* Cu2TiGa (Fm-3m): r2SCAN meta-GGA shear modulus μ 53 GPa, Young's modulus of elasticity 141 GPa
* SrPdF5 (C2/c): r2SCAN+rVV10 shear modulus μ 21 GPa, Young's modulus of elasticity 56 GPa
* Sr3Al3N5 (P-1): r2SCAN meta-GGA shear modulus μ 57 GPa, Young's modulus of elasticity 147 GPa
* Ti8C5 (R-3m): r2SCAN meta-GGA shear modulus μ 123 GPa, Young's modulus of elasticity 300 GPa
* Cu2MoO5 (C2/m): r2SCAN meta-GGA shear modulus μ 21 GPa, Young's modulus of elasticity 57 GPa
* W3Ge4 (I4/mmm): r2SCAN meta-GGA shear modulus μ 154 GPa, Young's modulus of elasticity 370 GPa
* La3Ni6Ga2 (Im-3m): r2SCAN meta-GGA shear modulus μ 40 GPa, Young's modulus of elasticity 103 GPa
* Cd3ZnTe4 (P-43m): r2SCAN+rVV10 shear modulus μ 16 GPa, Young's modulus of elasticity 42 GPa
* LiZrGa2 (P4/mmm): r2SCAN meta-GGA shear modulus μ 68 GPa, Young's modulus of elasticity 162 GPa
* Li4Cu3Mn3Sn2O16 (C2/m): r2SCAN meta-GGA shear modulus μ 61 GPa, Young's modulus of elasticity 157 GPa
* LaNiSb (P6_3/mmc): r2SCAN meta-GGA shear modulus μ 34 GPa, Young's modulus of elasticity 91 GPa
* SrAgBi (P6_3/mmc): r2SCAN+rVV10 shear modulus μ 27 GPa, Young's modulus of elasticity 67 GPa
* Rb2AgAsS4 (P-1): r2SCAN meta-GGA shear modulus μ 8 GPa, Young's modulus of elasticity 21 GPa
* Ba4GaSbO8 (Cmmm): r2SCAN meta-GGA shear modulus μ 49 GPa, Young's modulus of elasticity 126 GPa
* AgHg3Cl8 (P-1): r2SCAN+rVV10 shear modulus μ 8 GPa, Young's modulus of elasticity 21 GPa
* SiP2O7 (P6_3/m): r2SCAN meta-GGA shear modulus μ 74 GPa, Young's modulus of elasticity 177 GPa
* CuGaSnSe4 (I-4): r2SCAN+rVV10 shear modulus μ 24 GPa, Young's modulus of elasticity 61 GPa
* MnPd2Cu5 (Pbam): r2SCAN meta-GGA shear modulus μ 61 GPa, Young's modulus of elasticity 161 GPa
* CuGa5Se8 (C2): r2SCAN+rVV10 shear modulus μ 28 GPa, Young's modulus of elasticity 71 GPa
* YGe3 (Cmcm): r2SCAN+rVV10 shear modulus μ 60 GPa, Young's modulus of elasticity 145 GPa
* Sc2AsSe (R-3m): DFT (PBEsol) shear modulus μ 57 GPa, Young's modulus of elasticity 141 GPa
* RbLuZnSe3 (Cmcm): r2SCAN+rVV10 shear modulus μ 20 GPa, Young's modulus of elasticity 49 GPa
* Sr3AgSn12O16 (P1): r2SCAN meta-GGA shear modulus μ 15 GPa, Young's modulus of elasticity 37 GPa
* Ba2InSe4 (P2_1/c): r2SCAN+rVV10 shear modulus μ 16 GPa, Young's modulus of elasticity 42 GPa
* La4Ir (I41/amd): DFT (PBEsol) shear modulus μ 16 GPa, Young's modulus of elasticity 43 GPa
* Li5Fe3Ti2O10 (P-1): r2SCAN+U shear modulus μ 67 GPa, Young's modulus of elasticity 168 GPa
* Y6Mg5Sn (Cmmm): r2SCAN meta-GGA shear modulus μ 29 GPa, Young's modulus of elasticity 73 GPa
* Ti6InBi (Amm2): r2SCAN meta-GGA shear modulus μ 41 GPa, Young's modulus of elasticity 107 GPa
* BaMn(CO3)F2 (P6_3/m): r2SCAN+U shear modulus μ 33 GPa, Young's modulus of elasticity 85 GPa
* Hf7TaC8 (Fm-3m): r2SCAN meta-GGA shear modulus μ 207 GPa, Young's modulus of elasticity 490 GPa
* La2PdGa3 (Cm): r2SCAN meta-GGA shear modulus μ 32 GPa, Young's modulus of elasticity 83 GPa
* ZrGa3 (I4/mmm): r2SCAN meta-GGA shear modulus μ 83 GPa, Young's modulus of elasticity 198 GPa